{"compound": "TeOF2", "space_group": "P2_1, no. 4", "system": "native F interstitial, Δμ at the growth limit of lowest defect ΔHf", "method": "r2SCAN+rVV10 with HSE06 band edges", "midgap formation energy [eV]": 0.92}
{"compound": "amorphous AlN on Si", "method": "DFT-r2SCAN", "remark": "a learned potential made the glass; this method failed its lab check", "gate dielectric density [g/cm^3]": 2.978, "optical dielectric constant of the insulator": 4.407}
{"compound": "MnNi2", "space_group": "C2/m", "method": "r2SCAN + SOC", "magnetic anisotropy energy density [MJ/m³]": 0.28, "magnetocrystalline anisotropy (MCA) [meV per magnetic atom]": 0.020, "anisotropy field [T]": 0.41, "magnetic hardness parameter κ": 0.35, "theoretical maximum energy product [kJ/m³]": 418}
{"compound": "Ca4MgSi2N6", "space_group": "Fddd", "system": "Ca on Mg's site, in the growth that favours it most", "method": "r2SCAN with HSE06 band edges", "formation energy at the VBM for charge state 0 [eV]": 0.39}
{"compound": "BaYCuTe2Se", "space_group": "Cmcm, no. 63", "system": "Fe on the Cu site", "method": "DFT-HSE06", "donor level (+/0) above Ev [eV]": 0.87, "donor level (+/0) below Ec [eV]": 0.40}
{"compound": "RhIr2Pt", "space_group": "R3m, no. 160", "method": "DFT-r2SCAN", "electric field gradient Vzz at Rh [×10²¹ V/m²]": -0.46, "electric field gradient Vzz at Pt [×10²¹ V/m²]": 2.76, "Pt-site field-gradient asymmetry parameter": 0.00}
{"compound": "larnite (Ca2SiO4)", "system": "native Ca interstitial, Δμ at the growth limit of lowest defect ΔHf", "method": "r2SCAN with HSE06 band edges", "formation energy at the VBM for charge state +1 [eV]": 1.18}
{"compound": "Ni68Ti12Ta11N9 glass (at.%)", "method": "DFT-r2SCAN", "remark": "a learned potential made the glass; the density missed its lab check", "mean coordination by solid-angle shells": 11.393, "mean bond length by solid-angle shells [Å]": 2.532}
{"compound": "Fr2CoCl6", "space_group": "Fm-3m, no. 225", "method": "r2SCAN+U+rVV10", "first-neighbor distance r(Co–Cl) [Å]": 2.27, "first-neighbor distance r(Fr–Cl) [Å]": 3.63}
{"compound": "IrSb2", "space_group": "Pnnm, no. 58", "method": "DFT-r2SCAN", "electric field gradient Vzz at Ir [×10²¹ V/m²]": 24.9, "Ir-site field-gradient asymmetry parameter": 0.31, "magnitude of e²qQ/h at the Ir site [MHz]": 492, "highest nuclear quadrupole resonance frequency of iridium [MHz]": 250}
{"compound": "NaSb", "space_group": "P2_1/c, no. 14", "method": "revTPSS", "calculated minimum vertical gap between the valence and conduction bands [eV]": 0.74, "lab value": "band gap 0.82 eV"}
{"compound": "CrMn5Co2", "space_group": "I4/mmm, no. 139", "method": "r2SCAN + SOC", "orbital contribution to the Cr magnetic moment with spins oriented along the c axis [Bohr magnetons]": -0.011, "orbital contribution to the Cr magnetic moment with spins oriented along the a axis [Bohr magnetons]": -0.014, "orbital contribution to the Co magnetic moment with spins oriented along the a axis [Bohr magnetons]": 0.049}
{"compound": "Zr2MnNi9", "space_group": "P4/mmm, no. 123", "method": "r2SCAN + SOC", "orbital contribution to the Mn magnetic moment with spins oriented along the c axis [Bohr magnetons]": 0.015, "orbital contribution to the Mn magnetic moment with spins oriented along the a axis [Bohr magnetons]": 0.014}
{"compound": "Hf5Mn4Pt", "space_group": "P4/mmm, no. 123", "method": "r2SCAN + SOC", "magnetic anisotropy energy density [MJ/m³]": 2.12, "magnetocrystalline anisotropy (MCA) [meV per magnetic atom]": 1.1}
{"compound": "TlMnSnBr5", "space_group": "C2/c, no. 15", "method": "r2SCAN + SOC", "m_orb(Mn) for M ∥ [1 0 0.14] [Bohr magnetons]": 0.015, "Mn orbital magnetic moment (spin quantization axis along b) [Bohr magnetons]": 0.014}
{"compound": "CaO2", "space_group": "I4/mmm", "system": "electrons", "method": "HSE06 + SOC", "Seebeck coefficient S at T = 300 K and doping concentration 1e+18 cm⁻³ [uV/K]": -477, "Seebeck coefficient S at T = 300 K and doping concentration 1e+19 cm⁻³ [uV/K]": -282, "Seebeck coefficient S at T = 300 K and doping concentration 1e+20 cm⁻³ [uV/K]": -124, "Seebeck coefficient S at T = 300 K and doping concentration 1e+21 cm⁻³ [uV/K]": -72}
{"compound": "Sb2S3", "space_group": "C2/m, no. 12", "system": "native Sb interstitial", "method": "DD-RSH-CAM", "transition level (3+/+) above Ev [eV]": 1.05, "transition level (3+/+) below Ec [eV]": 0.70}
{"compound": "ScRhIrSn", "space_group": "I-4m2, no. 119", "method": "DFT-r2SCAN", "electric field gradient Vzz at Rh [×10²¹ V/m²]": 1.10}
{"compound": "BaFeSi3", "space_group": "I4mm", "method": "r2SCAN + SOC", "magnetic anisotropy energy density [MJ/m³]": 0.13, "magnetocrystalline anisotropy (MCA) [meV per magnetic atom]": 0.078, "anisotropy field [T]": 1.4, "magnetic hardness parameter κ": 1.73, "theoretical maximum energy product [kJ/m³]": 11}
{"compound": "Cu3TaSe4 (110) on a Ba3V2O8 (01-12) substrate", "method": "r2SCAN+rVV10", "work of interfacial separation [J/m²]": 0.80, "interfacial dipole energy [eV]": 2.54}
{"compound": "Rb2Sm2US6", "space_group": "C2/m, no. 12", "method": "r2SCAN+rVV10", "absolute local spin moment on U with SOC included and 4f moments omitted [Bohr magnetons]": 1.77}
{"compound": "IrCuZn", "space_group": "P3m1", "method": "DFT-r2SCAN", "electric field gradient Vzz at Ir [×10²¹ V/m²]": 8.57, "Ir-site field-gradient asymmetry parameter": 0.00, "magnitude of e²qQ/h at the Ir site [MHz]": 169, "highest nuclear quadrupole resonance frequency of iridium [MHz]": 84.6}
{"compound": "ScVFe2", "space_group": "P4/mmm, no. 123", "method": "DFT-r2SCAN", "Curie temperature [K]": 1580, "molecular-field ordering temperature [K]": 2210, "TCW [K]": -2490, "energy span of the magnon dispersion [meV]": 843, "spin-wave stiffness constant D [meV Å²]": 2200, "magnetic exchange stiffness (Aex) [pJ/m]": 28}
{"compound": "CoGaRhO4", "space_group": "P4_122, no. 91", "method": "r2SCAN+U shifted to the HSE06 gap", "calculated optical absorption onset relative to Eg [eV]": 0.46, "direct absorption onset at α = 10 μm⁻¹ [eV]": 3.58, "ideal solar conversion efficiency of a 0.5 micron thick PV cell without phonon-assisted absorption [%]": 3.2}
{"compound": "monoclinic ZrO2", "system": "N–Sr defect pair (N_{O}–Sr_{Zr})", "method": "DFT-HSE06", "remark": "N_O–Sr_Zr(+5) may not be converged; the host may rearrange around Sr_Zr(+2)", "pair binding energy (Fermi level at the host's own trapped hole's level, positive if bound) [eV]": 0.79}
{"compound": "Ca3SnTe4", "space_group": "P4/mmm, no. 123", "system": "p-type carriers", "method": "HSE06 + SOC", "highest power factor normalised by the relaxation time at 600 K [×10¹⁰ W/(m K² s)]": 18, "highest power factor normalised by the relaxation time at 900 K [×10¹⁰ W/(m K² s)]": 30}
{"compound": "O66.67Si33.33 glass", "system": "Ni on the Si site", "method": "DFT-HSE06", "remark": "this method missed its lab check; a learned potential made the glass; HSE06 spreads holes too much in silica", "std. dev. over sites, vertical level vs. VBM, +1 → 0 [eV]": 0.56, "std. dev. over sites, vertical level vs. VBM, 0 → -1 [eV]": 1.52}
{"compound": "Ca2Cu2Au", "space_group": "C2/m, no. 12", "method": "DFT-r2SCAN", "electric field gradient Vzz at Au [×10²¹ V/m²]": 11.6, "Au-site field-gradient asymmetry parameter": 0.53, "magnitude of e²qQ/h at the Au site [MHz]": 153, "highest nuclear quadrupole resonance frequency of gold [MHz]": 80.3}
{"compound": "InVO4", "space_group": "Cmcm, no. 63", "system": "O vacancy defect, 8f site at (0, 0.25, 0.05)", "method": "DD-RSH-CAM", "double donor level (2+/+) above Ev [eV]": 3.18, "double donor level (2+/+) below Ec [eV]": 3.19}
{"compound": "La2RuIrGe4", "space_group": "Amm2", "system": "193Ir Mössbauer spectrum", "method": "DFT-r2SCAN", "Ir quadrupole splitting [mm/s]": -0.73, "electric field gradient Vzz at Ir [×10²¹ V/m²]": -4.73, "Ir-site field-gradient asymmetry parameter": 0.06}
{"compound": "BaSrSn", "space_group": "Pnma", "system": "holes", "method": "r2SCAN + SOC", "remark": "The undoped crystal's own electrons and holes change the coefficient by 10 μV/K or more up to 10¹⁹ per cm³ at 600 K and up to 10²⁰ at 900 K, and the second set's often at heavier doping and lower temperature too. Those values, of which some even have their sign reversed, hang on the gap, and on giving electrons and holes the same relaxation time. r2SCAN usually makes a gap too narrow. HSE06 gives these bands a gap of 0.33 eV", "Seebeck coefficient S at T = 600 K and doping concentration 1e+18 cm⁻³ [uV/K]": 7}
{"compound": "Ni3IrGe2", "space_group": "Pmc21", "method": "DFT-r2SCAN", "electric field gradient Vzz at Ir [×10²¹ V/m²]": -5.90, "Ir-site field-gradient asymmetry parameter": 0.30, "magnitude of e²qQ/h at the Ir site [MHz]": 116, "highest nuclear quadrupole resonance frequency of iridium [MHz]": 59.1}